DFT results

With r2SCAN+rVV10//rev-vdW-DF2, we obtain for O adatom overlayer on Hf/N-terminated HfN(100) (lateral cell area: 1.03 nm²) (remark: not checked against measurements; the surface itself rearranges; the program warned about an electronic state) an E_f per adsorbate at 3.9 nm⁻² (average, referenced to O2(g)) of -4.14 eV.

With r2SCAN+rVV10, we obtain for the reaction BCl3 → BCl2* + Cl* (dissociative adsorption) on bare α-quartz SiO2(0001), closed by siloxane bridges (1.44 nm² cell) (remark: charges from the smooth valence density) an AIM charge of the reacting Si atom in the transition structure of 3.15 e, an AIM charge of the reacting O atom in the transition structure of -1.63 e, an AIM charge of the reacting B atom in the transition structure of 2.19 e and an AIM charge of the reacting Cl atom in the transition structure of -0.71 e.

Calculations on a surface Co atom (bonded to 9 Co, and to Mo of the adsorbate; 0.2 Å below the adsorbate-free surface's top heavy atom) beside reacted MoCl5 (split into Cl4Mo (on Co) and Cl (on Co)) on clean (0001) surface of cobalt (adsorbed at an areal density of 1.19/nm²) with RPBE ΔSCF on r2SCAN+rVV10 geometries (remark: its lab check passed, but had no case like this; its calibration, in a metal, may not carry over; other products may be lower; about the mean of a spin-split line) yield a Co 2p3/2 binding energy (referenced to the Fermi level, calibrated to one measured line) of 778.53 eV.

With r2SCAN+rVV10, we obtain for a shorted parallel-plate capacitor made of (0001)-oriented WZ Al0.67Sc0.33N and (111)-oriented, titanium-terminated TiN electrodes (8 cation planes thick, ordered alloy with zigzag chains of the rarer cation, rock-salt TiN strained to fit the film, single domain, with 1/3 N added for each outermost cation at its top interface, polarized away from the top interface, at the interface that the polarization points away from) (remark: not checked against measurements; the electrode is strained by up to 5.6%; an interface reacted) a density of atomic contacts across the interface between film-side N and electrode-side Ti of 43.4 per nm², a length of the shortest contact between nitrogen in the film and titanium in the electrode of 1.91 Å, an average N–Ti contact length (N in the film, Ti in the electrode) of 2.20 Å, a density of atomic contacts across the interface between film-side Al and electrode-side Ti of 14.5 per nm², a length of the shortest contact between aluminum in the film and titanium in the electrode of 2.52 Å and an average Al–Ti contact length (Al in the film, Ti in the electrode) of 2.79 Å.